{"compound": "SnGe2Se3", "space_group": "P4/mmm", "method": "DFT (LDA)", "E_form [eV atom⁻¹]": -0.32}
{"compound": "ordered Ta0.25Nb0.75", "space_group": "Pm-3n, No. 223", "method": "PW91", "E_form [eV atom⁻¹]": 0.07}
{"compound": "Cs3GaCl6", "space_group": "Fm-3m", "method": "PBE+D3(BJ)", "E_form [eV atom⁻¹]": -1.79}
{"compound": "hexagonal cupric selenide", "method": "PBE+D3(BJ)", "E_form [eV atom⁻¹]": -0.06, "measured": "formation enthalpy -39.5 kJ/mol (α, 298.15 K, direct synthesis calorimetry)"}
{"compound": "ZrAl2BaSe6", "space_group": "I-42m, No. 121", "method": "DFT-PBE", "E_form [eV atom⁻¹]": -0.96}
{"compound": "Y4As2Te3", "space_group": "P-6m2, No. 187", "method": "DFT-PBEsol", "E_form [eV atom⁻¹]": -0.97}
{"compound": "H2SnWO6", "space_group": "R-3, No. 148", "method": "DFT-PBEsol", "E_form [eV atom⁻¹]": -1.51}
{"compound": "Ni3Pd", "space_group": "Pmmn", "system": "spins ferromagnetic", "method": "DFT-PBE", "E_form [eV atom⁻¹]": 0.05}